| compound | case | functional | remark | result |
|---|---|---|---|---|
| hydroxyl-covered MgO(111) bearing 13.1 bridge-bonded OH per nm² | W atom (in F5W; bonded to 5 F, and to O of the surface) of reacted WF6 (split into F5OW (with O from the slab, with no bond to the surface) and F (on Mg)), areal coverage of 1.09 per square nanometer | PBEsol ΔSCF on r2SCAN+rVV10 geometries | its lab check passed, but had no case like this; its calibration, in a metal, may not carry over; other products may be lower; less sure, as electrons probably drifted into a level that the hole pulls down; less sure for a transition metal in a compound | core-level W 4f7/2 binding energy (from the vacuum level of the adsorbate-free surface, calibrated to one measured line) 39.35 eV |
| bare TiN(100) | W atom (in Cl4W; bonded to 4 Cl, and to N and Ti of the surface) of reacted WCl6 (split into Cl4W (on N and Ti) and 2 × Cl (on Ti)), coverage 0.86 per nm² | r2SCAN ΔSCF on r2SCAN+rVV10 geometries | its lab check passed, but had no case like this; its calibration, in a metal, may not carry over; other products may be lower; less sure for a transition metal in a compound | core-level W 4f7/2 binding energy (from the Fermi level, calibrated to one measured line) 31.85 eV |
| pristine (001) facet of C54-type TiSi₂ | W atom (in C6O5W; bonded to 6 C) of reacted W(CO)6 (split into C6O5W (on Si and Ti) and O (on Si and Ti)), areal coverage of 0.64 per square nanometer | RPBE ΔSCF on r2SCAN+rVV10 geometries | its lab check passed, but had no case like this; the thin slab distorts; the surface is metastable, as it has a lower form; its calibration, in a metal, may not carry over; other products may be lower; less sure for a transition metal in a compound | core-level W 4f7/2 binding energy (from the Fermi level, calibrated to one measured line) 31.69 eV |
| adsorbate-free W(110) | surface W atom (bonded to 10 W, and to N of the adsorbate; 0.1 Å above the adsorbate-free surface's top heavy atom; one of 4 alike) beside the adsorbed product of the step Ta(NMe2)5 → Ta(NMe2)4* + NMe2*, areal coverage of 0.88 per square nanometer | PBEsol ΔSCF on r2SCAN+rVV10 geometries | its lab check passed, but had no case like this; the product may have lower forms | core-level W 4f7/2 binding energy (from the Fermi level, calibrated to one measured line) 31.29 eV; core-level W 4f7/2 binding-energy shift (relative to the substrate's own line) -0.10 eV |
| hydroxylated monoclinic HfO₂(1̄11) surface (2.3 terminal OH/nm², 2.3 bridging OH/nm²) | W atom (bonded to 4 N, and to O of the surface) of intact adsorbed W(NtBu)2(NMe2)2, areal coverage of 0.57 per square nanometer | PBEsol ΔSCF on r2SCAN+rVV10 geometries | its lab check passed, but had no case like this; its calibration, in a metal, may not carry over; at best metastable, as a reacted form is lower; less sure for a transition metal in a compound | core-level W 4f7/2 binding energy (from the vacuum level of the adsorbate-free surface, calibrated to one measured line) 38.21 eV |